Computed values

[r²SCAN] Cd3Be2STe4 [Cm]: volume = 27.6 Å³/atom